{"formula": "intermetallic W2PtNi", "sg": "Pmm2", "xc": "hybrid DFT (HSE06)", "computed band gap [eV]": 0.00}
{"formula": "TiMoSi", "sg": "Ima2", "xc": "DFT (r2SCAN)", "lattice constant a [Å]": 4.949, "lattice constant b [Å]": 6.018, "lattice constant c [Å]": 5.958, "density [g/cm³]": 6.434, "mean distance to the nearest neighbour [Å]": 2.529}
{"formula": "TaNbAs2P2", "sg": "Cm", "xc": "DFT-LDA", "remark": "doubtful: it includes the strain energy of another functional's geometry", "energy of formation [eV/atom]": -0.65}
{"formula": "Cu2NbAs2", "sg": "P-3m1", "xc": "SG4", "lowest optical phonon at the zone centre (negative if imaginary) [cm⁻¹]": 99.65}
{"formula": "intermetallic TiAuAl", "sg": "P-6m2", "xc": "hybrid DFT (HSE06)", "bulk modulus [GPa]": 144}
{"formula": "ZrSi", "sg": "Fm-3m", "xc": "DFT (PBEsol)", "energy of formation [eV/atom]": -0.75, "expt.": "ZrSi (FeB type, Pnma): formation enthalpy = -37 kcal/mol (298 K)"}
{"formula": "BeSiSb2", "sg": "I-42d", "xc": "MS-B86bl", "volume [Å³/atom]": 24.9}
{"formula": "actinium aluminum fluoride AcAlF6", "sg": "R-3m", "case": "under an applied pressure of 8 GPa", "xc": "TASK", "computed smallest direct gap [eV]": 11.52}
{"formula": "calcium nickel carbide CaNiC2", "sg": "Amm2", "xc": "DFT (PBEsol)", "density of states within about 0.2 eV of the Fermi level [states/eV per atom]": 0.178, "mean Fermi velocity [10⁵ m/s]": 2.072, "shear modulus (Hill average) [GPa]": 79.85, "Young's modulus (Hill average) [GPa]": 196.7, "Poisson's ratio (Hill average)": 0.232, "longitudinal speed of sound in a polycrystal [km/s]": 7.392}
{"formula": "Zn3S2Se", "sg": "Pmn21", "xc": "DFT (PBEsol)", "computed band gap [eV]": 1.53}
{"formula": "yttrium indium nitride Y3InN", "sg": "Pm-3m", "case": "+2.25% isotropic strain within the (001) plane", "xc": "DFT-LDA", "density of states within about 0.2 eV of the Fermi level [states/eV per atom]": 0.383, "energy relative to the unstrained cell [meV/atom]": 14.31, "mean in-plane stress, positive in tension [GPa]": 4.719}
{"formula": "GaTaO4", "sg": "F-43m", "case": "on the lattice of GaVO4", "xc": "DFT (r2SCAN)", "remark": "without LO-TO splitting", "top optical phonon [cm-1]": 1244}
{"formula": "intermetallic Ag2Al3", "sg": "P-3m1", "xc": "DFT (r2SCAN)", "lowest optical phonon at the zone centre (negative if imaginary) [cm⁻¹]": 69.96}
{"formula": "tantalum phosphide Ta3P5", "sg": "Cmcm", "case": "+1.5% isotropic strain within the (010) plane", "xc": "HISS+SOC", "volume [Å³/atom]": 18.8}
{"formula": "BaAgI5Br", "sg": "P1", "xc": "DFT (PBEsol)", "remark": "doubtful: the average over energy may be far from the value at the Fermi level itself, and can even change the other way", "density of states within about 0.2 eV of the Fermi level [states/eV per atom]": 0.526}
{"formula": "Cu2HgSnSe3Te", "sg": "Cm", "xc": "HISS", "volume [Å³/atom]": 25.9}
{"formula": "AlB2P2Sb", "sg": "P3m1", "xc": "SCAN", "mean electron mass [m_e]": 0.37}
{"formula": "Ba2B2S5", "sg": "P1", "xc": "DFT (r2SCAN)", "hole mass (harmonic mean over directions) [m_e]": 1.147, "highest zone-centre vibration of the computed cell [cm⁻¹]": 926.5}
{"formula": "TiGeO4", "sg": "I-4m2", "case": "-3.6% biaxial strain in the (110) plane", "xc": "SevenNet-l3i5 (machine-learned potential)", "lowest optical phonon at the zone centre (negative if imaginary) [cm⁻¹]": 147.5}
{"formula": "Sc2FeCuCo4C2", "sg": "I4/mmm", "xc": "DFT-LDA", "density of states within about 0.4 eV of the Fermi level [states/eV per atom]": 0.637}
{"formula": "intermetallic Mg3AgZn2", "sg": "P4/mmm", "xc": "HSE12+SOC", "remark": "doubtful: the k-mesh, or the interpolation on it, may be too coarse", "density of states within about 0.2 eV of the Fermi level [states/eV per atom]": 0.202}
{"formula": "Sc2SiO5", "sg": "I41/amd", "xc": "optB88-vdW", "computed smallest direct gap [eV]": 2.801}
{"formula": "Mg2ScAg", "sg": "P4mm", "case": "on the lattice of Mg2ScCu", "xc": "SCAN+rVV10", "computed band gap [eV]": 0.00}
{"formula": "intermetallic AgAl5", "sg": "P-3m1", "xc": "DFT (PBEsol)", "phonon-limited resistivity at 300 K [μΩ cm]": 6.5}